{"compound": "lanthanum iridium gallium silicide (LaIr2GaSi)", "space_group": "No. 107", "method": "r2SCAN", "EFG V_zz (Ir) [×10²¹ V/m²]": -4.81, "iridium electric field gradient (EFG) asymmetry parameter": 0.64}
{"compound": "manganese iridium telluride (MnIr2Te6)", "space_group": "No. 12", "method": "r2SCAN", "EFG V_zz (Ir) [×10²¹ V/m²]": 8.07, "iridium electric field gradient (EFG) asymmetry parameter": 0.98}
{"compound": "V2Pd6Au intermetallic", "space_group": "No. 12", "method": "r2SCAN", "EFG V_zz (Au) [×10²¹ V/m²]": -16.8, "gold electric field gradient (EFG) asymmetry parameter": 0.29}
{"compound": "CoNi9Pt2 intermetallic", "space_group": "No. 123", "method": "r2SCAN", "EFG V_zz (Pt) [×10²¹ V/m²]": 0.19, "platinum electric field gradient (EFG) asymmetry parameter": 0.00}
{"compound": "LaPt2Al2 intermetallic", "space_group": "No. 139", "method": "r2SCAN", "EFG V_zz (Pt) [×10²¹ V/m²]": -9.22, "platinum electric field gradient (EFG) asymmetry parameter": 0.00}
{"compound": "filled skutterudite CePt4Ge12", "method": "r2SCAN", "EFG V_zz (Pt) [×10²¹ V/m²]": 6.63, "platinum electric field gradient (EFG) asymmetry parameter": 0.03}
{"compound": "barium nickel ruthenium silicide (Ba2NiRuSi2)", "space_group": "No. 115", "method": "r2SCAN+rVV10", "EFG V_zz (Ba) [×10²¹ V/m²]": -8.27, "barium electric field gradient (EFG) asymmetry parameter": 0.12, "Ba quadrupolar coupling constant C_Q (absolute value) [MHz]": 47.2, "highest ν_NQR(Ba) [MHz]": 23.7, "EFG V_zz (Ni) [×10²¹ V/m²]": -0.69}
{"compound": "ordered Hg0.5Zn0.5O", "space_group": "No. 122", "method": "r2SCAN", "EFG V_zz (Hg) [×10²¹ V/m²]": 12.7, "mercury electric field gradient (EFG) asymmetry parameter": 0.00, "Hg quadrupolar coupling constant C_Q (absolute value) [MHz]": 119, "highest ν_NQR(Hg) [MHz]": 59.3}
{"compound": "Sr2HgO2At2", "space_group": "No. 12", "method": "r2SCAN+rVV10", "EFG V_zz (Hg) [×10²¹ V/m²]": -62.2, "mercury electric field gradient (EFG) asymmetry parameter": 0.15}
{"compound": "Pd3CuAu", "space_group": "C2/c", "method": "r2SCAN", "EFG V_zz (Au) [×10²¹ V/m²]": -5.25, "gold electric field gradient (EFG) asymmetry parameter": 0.34}
{"compound": "Ca3Pt2Ge4", "space_group": "C2/m", "method": "r2SCAN", "EFG V_zz (Pt) [×10²¹ V/m²]": 18.0, "platinum electric field gradient (EFG) asymmetry parameter": 0.17}
{"compound": "calcium scandium osmium oxide (CaScOsO6)", "space_group": "No. 163", "method": "r2SCAN", "EFG V_zz (Os) [×10²¹ V/m²]": 7.93, "osmium electric field gradient (EFG) asymmetry parameter": 0.00, "Os quadrupolar coupling constant C_Q (absolute value) [MHz]": 165, "highest ν_NQR(Os) [MHz]": 82.4}